First-principles data

With LAK on r2SCAN geometries, we obtain for a Ga atom (with a share of the trapped electrons; neighbours O at 1.84, 1.91 and 1.91 Å; nearest metal In at 2.64 Å; 1.71 Å from the defect) at an O vacancy holding one H (charge -1; as H on metal; the missing O was bonded to 1 In, 1 Ga and 1 Zn; nearest metals In at 1.6 Å, Ga at 1.7 Å, Zn at 2.5 Å, Zn at 2.7 Å and Ga at 3.7 Å) in amorphous InGaZnO4 (remark: such values missed their lab check; a learned potential made the glass; metals trap two of the electrons, and in HSE06 such forms are almost never as stable as charge +1) a ⁷¹Ga NMR quadrupolar coupling parameter C_Q of -14.2 MHz and a quadrupolar asymmetry of 0.62.